Simulation summary

When the 8-formula-unit perovskite SrTiO3 cell containing 1 Bi and 1 Na in place of Sr atoms (lowest arrangement found, stress-free, space group P1, pseudocubic axes a ≤ b ≤ c) is calculated with PBEsol on r2SCAN+rVV10 geometries (remark: not checked against measurements; functionals give different space groups), the mean Born effective charge of Sr along a is 2.49 e, the mean Born effective charge of Sr along b is 2.54 e, the mean Born effective charge of Sr along c is 2.64 e, the mean Born effective charge of Na along a is 1.26 e, the mean Born effective charge of Na along b is 1.18 e and the mean Born effective charge of Na along c is 1.19 e.

We ran PBEsol on r2SCAN+rVV10 geometries on perovskite SrHfO3 with 2 Er for Hf and 1 O vacancy in 8 formula units (lowest arrangement found, stress-free, space group Pm, pseudocubic axes a ≤ b ≤ c) (remark: not checked against measurements) and found that its mean Born effective charge of Sr along a is 2.52 e, its mean Born effective charge of Sr along b is 2.45 e, its mean Born effective charge of Sr along c is 2.48 e, its mean Born effective charge of Hf along a is 5.68 e, its mean Born effective charge of Hf along b is 5.53 e and its mean Born effective charge of Hf along c is 5.47 e.